r2SCAN meta-GGA gives BaCaO6SrW (space group Cm) an electron effective mass m* of 1.10 m_e.
r2SCAN meta-GGA gives Fe4WZr (space group F-43m) a nearest-neighbour Fe–Fe distance of 2.44 Å, a dNN(W–Fe) of 2.87 Å and a dNN(Zr–Fe) of 2.87 Å.
r2SCAN meta-GGA predicts that HfNi5Sb (space group P4/mmm) has a dNN(Ni–Sb) of 2.55 Å and a dNN(Hf–Ni) of 2.61 Å.
r2SCAN meta-GGA predicts that GaPd8Se2 (space group P-1) has a bulk resistivity times mean free path along the axis where the product is largest of 23.3 ×10⁻¹⁶ Ω m².